Simulation summary

Al3 Ir2 (P-3m1, No. 164)
functional: r²SCAN
electronic DOS in a window of about ±0.4 eV centered on the Fermi energy: 0.469 states/eV per atom

MgPd2Sb (Fm-3m), Sn substituting for Sb, 1 in 8
functional: HLE17
electronic DOS in a window of about ±0.4 eV centered on the Fermi energy: 0.295 states/eV per atom

As1 Nb2 P1 (Cm, No. 8), substitutional hafnium on the niobium site (site 3 of 6), 16.7% Hf
functional: optB88-vdW
electronic DOS in a window of about ±0.4 eV centered on the Fermi energy: 0.521 states/eV per atom

Al4 Ca2 Ga3 In1 (P-4m2, No. 115)
functional: r²SCAN+D3(BJ)
electronic DOS in a window of about ±0.4 eV centered on the Fermi energy: 0.246 states/eV per atom

Sr4Bi2Sb (I-42d), Ga substituting for Sb, 1 in 4
functional: r²SCAN
electronic DOS in a window of about ±0.4 eV centered on the Fermi energy: 0.266 states/eV per atom

Ir4 Mg3 Zr1 (Im-3m, No. 229)
functional: HSE06
electronic DOS in a window of about ±0.4 eV centered on the Fermi energy: 0.218 states/eV per atom

Au (C2/m, No. 12), (110) surface, 9.9 Å film
functional: rMS-RPBEl
electronic DOS in a window of about ±0.4 eV centered on the Fermi energy: 0.291 states/eV per atom

Ti3Pd4 (R-3), neutral Ti vacancy, 28-atom cell
functional: WC
electronic DOS in a window of about ±0.4 eV centered on the Fermi energy: 1.095 states/eV per atom

Al1 In5 (Fmmm, No. 69)
functional: N12
electronic DOS in a window of about ±0.4 eV centered on the Fermi energy: 0.447 states/eV per atom

CaLaPt4 (F-43m), Pd substituting for Pt, 1 in 16
functional: OFR2
electronic DOS in a window of about ±0.4 eV centered on the Fermi energy: 0.585 states/eV per atom

Al1 Mg6 Zn1 (Cmmm, No. 65)
functional: OFR2
electronic DOS in a window of about ±0.4 eV centered on the Fermi energy: 0.378 states/eV per atom

Ag1 Bi1 Sb2 Te4 (I4/mmm, No. 139)
functional: r²SCAN+D3(BJ)-ATM
electronic DOS in a window of about ±0.4 eV centered on the Fermi energy: 0.457 states/eV per atom

Sr2Mg4SnGe3 (C222), Ba substituting for Sr, 1 in 6
functional: LDA
remark: doubtful
electronic DOS in a window of about ±0.4 eV centered on the Fermi energy: 0.206 states/eV per atom

Co1 Ir1 Ni5 Ru5 (Imm2, No. 44)
functional: r²SCAN
electronic DOS in a window of about ±0.4 eV centered on the Fermi energy: 1.134 states/eV per atom
spin polarisation in the vicinity of the Fermi level: -4.93 %
highest spin moment of any atom: 2.017 μ_B
Ru5Ir6Co–Ru5Ni6Co mixing energy (Immm endmembers as reference): -2.056 meV/atom

Al5 Ti2 (I4/mmm, No. 139)
functional: TPSS
electronic DOS in a window of about ±0.4 eV centered on the Fermi energy: 0.688 states/eV per atom

Ir4 Mg1 Sb3 Sr2 (P-4m2, No. 115)
functional: r²SCAN-L
electronic DOS in a window of about ±0.4 eV centered on the Fermi energy: 0.523 states/eV per atom

Cu1 Mg1 S4 Sn1 (Imma, No. 74), substitutional zinc on the magnesium site, 1 in 4
functional: r²SCAN+SOC
electronic DOS in a window of about ±0.4 eV centered on the Fermi energy: 0.636 states/eV per atom

Ce5 Si3 (I4/mcm, No. 140), substitutional tin on the silicon site (10-fold site), 1 in 12
functional: PBEsol
electronic DOS in a window of about ±0.4 eV centered on the Fermi energy: 3.339 states/eV per atom
spin polarisation in the vicinity of the Fermi level: 37.87 %
total spin magnetic moment of the cell: 15.16 μ_B
highest spin moment of any atom: 0.618 μ_B

ZrNbAl4 (F-43m), Sc substituting for Zr, 1 in 4
functional: HSE12
electronic DOS in a window of about ±0.4 eV centered on the Fermi energy: 0.275 states/eV per atom

Pd1 Sb4 Si2 Ti8 (C2, No. 5), neutral oxygen interstitial, 30-atom cell
functional: PBEsol
remark: doubtful: it relaxed to a cell whose proportions differ from the given one's by over 8%
electronic DOS in a window of about ±0.4 eV centered on the Fermi energy: 0.773 states/eV per atom

YPt4GaAl2 (R-3m), neutral Al-on-Ga antisite, 32-atom cell
functional: rev-vdW-DF2
electronic DOS in a window of about ±0.4 eV centered on the Fermi energy: 0.258 states/eV per atom

famatinite Cu3SbS4 (I-42m), In substituting for Sb, 1 in 4
functional: BEEF-vdW
electronic DOS in a window of about ±0.4 eV centered on the Fermi energy: 0.486 states/eV per atom

Hf1 Ti1 W14 (Cmmm, No. 65), neutral tungsten vacancy (site 5 of 6), 32-atom cell
functional: r²SCAN+SOC
electronic DOS in a window of about ±0.4 eV centered on the Fermi energy: 0.561 states/eV per atom

Re3 S4 Ta1 Te4 (R3m, No. 160), substitutional antimony on the tellurium site (next to 3 Re), 1 in 16
functional: AM05
electronic DOS in a window of about ±0.4 eV centered on the Fermi energy: 0.431 states/eV per atom

Nb1 Se8 Ta1 W2 (P3m1, No. 156), substitutional indium on the tungsten site (site 2 of 2), 1 in 8
functional: LDA
remark: doubtful: the cells may differ in a second way, such as a distortion that only some of them made, so their differences needn't come from the stated change
electronic DOS in a window of about ±0.4 eV centered on the Fermi energy: 0.517 states/eV per atom

Al1 Au1 (I4/mcm, No. 140), substitutional zinc on the aluminum site, 1 in 16
functional: optPBE-vdW
electronic DOS in a window of about ±0.4 eV centered on the Fermi energy: 0.280 states/eV per atom

Al5 Ba4 Ga1 Sr1 (P-6m2, No. 187), substitutional zinc on the gallium site, 1 in 4
functional: r²SCAN
electronic DOS in a window of about ±0.4 eV centered on the Fermi energy: 0.623 states/eV per atom

In1 Sn1 Zr2 (P4/mmm, No. 123), neutral tin vacancy, 32-atom cell
functional: r²SCAN+SOC
electronic DOS in a window of about ±0.4 eV centered on the Fermi energy: 0.565 states/eV per atom

In4 S1 Se2 Te3 (Cm, No. 8)
functional: rMS-RPBEl
electronic DOS in a window of about ±0.4 eV centered on the Fermi energy: 0.148 states/eV per atom

rutile-type RuO2, substitutional manganese on the ruthenium site, 1 in 8
functional: WC
electronic DOS in a window of about ±0.4 eV centered on the Fermi energy: 0.663 states/eV per atom
spin polarisation in the vicinity of the Fermi level: 3.65 %
highest spin moment of any atom: 2.424 μ_B

cubic Laves phase TaCr2
functional: HSE06
electronic DOS in a window of about ±0.4 eV centered on the Fermi energy: 0.600 states/eV per atom

Au2 Ir1 Mg3 (P4/mmm, No. 123), substitutional cadmium on the magnesium site (next to 4 Au, 4 Ir and 6 Mg), 1 in 12
functional: r²SCAN
electronic DOS in a window of about ±0.4 eV centered on the Fermi energy: 0.280 states/eV per atom